Computed values

Formula  System  Method  Remark  r(Hf–N) for the bond formed, product structure [Å]
amorphous Si3N4 with 4.3 F and 4.3 NH per nm²  reaction N-H* + Hf(NEtMe)4 → N-Hf(NEtMe)3* + HNEtMe (Hf(NEtMe)4 = tetrakis(ethylmethylamido)hafnium), 1.16 nm² cell  r2SCAN+rVV10  its edge-sharing tetrahedra may be unusually reactive; one patch of a glass that a learned potential made; the slab has a lower form  2.07
a-Si2N2O with mixed termination (1.7 NH2 + 3.4 OH + 3.4 NH per nm²)  reaction N-H* + Hf(MeCp)2Me(OMe) → N-Hf(MeCp)2Me* + MeOH (Hf(MeCp)2Me(OMe) = methoxo(methyl)bis(methylcyclopentadienyl)hafnium), 1.18 nm² cell  r2SCAN+rVV10  its edge-sharing tetrahedra may be unusually reactive; one patch of a glass that a learned potential made; the slab has a lower form  2.08